Calculated properties

the reaction Al(CH3)F* → AlF* + CH3* on Al-terminated RuAl(100)
functional: rev-vdW-DF2
Al-C distance in the transition state (breaking bond): 3.55 Å
magnitude of the transition state's imaginary frequency (rigid slab): 23 cm-1
net Bader charge on the adsorbate in the transition state: -1.22 e
zero-point correction to the forward barrier: -0.04 eV

the reaction Al(C2H5)2F* → Al(C2H5)F* + C2H5* on Al-terminated Al3Ta(110)
functional: rev-vdW-DF2
Al-C distance in the transition state (breaking bond): 2.55 Å
magnitude of the transition state's imaginary frequency (rigid slab): 17 cm-1
net Bader charge on the adsorbate in the transition state: -0.92 e
zero-point correction to the forward barrier: -0.02 eV

loss of CH3 from Al(CH3CH(CH3)O)(CH3)* to give Al(CH3CH(CH3)O)* and CH3* on the Al-terminated (110) surface of Al3Ti
functional: rev-vdW-DF2
Al-C distance in the transition state (breaking bond): 2.51 Å
magnitude of the transition state's imaginary frequency (rigid slab): 49 cm-1
net Bader charge on the adsorbate in the transition state: -0.74 e
zero-point correction to the forward barrier: -0.03 eV

AlH(CH3)2I(a) + Cu(a) → AlH(CH3)I(a) + Cu(CH3)(a) on θ-CuAl2(001) (Al-terminated)
functional: rev-vdW-DF2
remark: the saddle is only one stage's, and another may be higher; DFT didn't follow the whole path
Al-C distance in the transition state (breaking bond): 2.03 Å
C-Cu distance in the transition state (forming bond): 2.26 Å
magnitude of the transition state's imaginary frequency (rigid slab): 21 cm-1
net Bader charge on the adsorbate in the transition state: -1.35 e
zero-point correction to the forward barrier: -0.02 eV

reaction Al(dmap)(CH3)2* → Al(dmap)(CH3)* + CH3* on Cu(111), dmap: 1-dimethylamino-2-propoxide
functional: rev-vdW-DF2
Al-C distance in the transition state (breaking bond): 2.59 Å
magnitude of the transition state's imaginary frequency (rigid slab): 123 cm-1
net Bader charge on the adsorbate in the transition state: 0.25 e
zero-point correction to the forward barrier: 0.00 eV

dissociation step *Al(CH2CHCH2)(C2H5)2 → *Al(CH2CHCH2)(C2H5) + *C2H5 on the (110) facet of NiAl terminated by both Al and Ni
functional: rev-vdW-DF2
Al-C distance in the transition state (breaking bond): 2.57 Å
magnitude of the transition state's imaginary frequency (rigid slab): 77 cm-1
net Bader charge on the adsorbate in the transition state: -0.29 e
zero-point correction to the forward barrier: 0.00 eV

reaction Al(CH3CH(CH2)CH3)2(EtCp)* → Al(CH3CH(CH2)CH3)2* + (EtCp)* on Al/Co-terminated CoAl(110)
functional: rev-vdW-DF2
Al-C distance in the transition state (breaking bond): 2.66 Å
magnitude of the transition state's imaginary frequency (rigid slab): 45 cm-1
net Bader charge on the adsorbate in the transition state: -0.67 e
zero-point correction to the forward barrier: 0.03 eV

reaction Al(N(CH3)2)(CH3)* → Al(N(CH3)2)* + CH3* on W(110)
functional: rev-vdW-DF2
Al-C distance in the transition state (breaking bond): 2.53 Å
magnitude of the transition state's imaginary frequency (rigid slab): 176 cm-1
net Bader charge on the adsorbate in the transition state: -0.03 e
zero-point correction to the forward barrier: -0.04 eV

surface reaction Al(CH3)2Br_ads → Al(CH3)Br_ads + CH3_ads over Mo(321)
functional: rev-vdW-DF2
remark: the saddle is mainly another motion than the bond's breaking; further bonds break past the saddle
Al-C distance in the transition state (breaking bond): 2.00 Å
magnitude of the transition state's imaginary frequency (rigid slab): 49 cm-1
net Bader charge on the adsorbate in the transition state: -0.32 e
zero-point correction to the forward barrier: 0.00 eV

elementary step AlH(CH3)Br* → AlHBr* + CH3* on Al-terminated γ-phase TiAl(110)
functional: rev-vdW-DF2
Al-C distance in the transition state (breaking bond): 2.71 Å
magnitude of the transition state's imaginary frequency (rigid slab): 64 cm-1
net Bader charge on the adsorbate in the transition state: -1.45 e
zero-point correction to the forward barrier: -0.01 eV

the reaction Al(C2H5)(MeCp)* → Al(C2H5)* + (MeCp)* on Al/Sc-terminated Al3Sc(111)
functional: rev-vdW-DF2
Al-C distance in the transition state (breaking bond): 2.30 Å
magnitude of the transition state's imaginary frequency (rigid slab): 27 cm-1
net Bader charge on the adsorbate in the transition state: -0.40 e
zero-point correction to the forward barrier: 0.00 eV

dissociation step *Al(CH2CHCH2)(CH3)2 → *Al(CH2CHCH2)(CH3) + *CH3 on the (110) facet of IrAl terminated by both Al and Ir
functional: rev-vdW-DF2
remark: close to its periodic image, so may depend on the cell's size
Al-C distance in the transition state (breaking bond): 3.67 Å
magnitude of the transition state's imaginary frequency (rigid slab): 123 cm-1
net Bader charge on the adsorbate in the transition state: 0.12 e
zero-point correction to the forward barrier: -0.07 eV

dissociation step *Al(C2H5)F → *AlF + *C2H5 on the (110) facet of RhAl terminated by both Al and Rh
functional: rev-vdW-DF2
Al-C distance in the transition state (breaking bond): 2.56 Å
magnitude of the transition state's imaginary frequency (rigid slab): 149 cm-1
net Bader charge on the adsorbate in the transition state: 0.33 e
zero-point correction to the forward barrier: -0.05 eV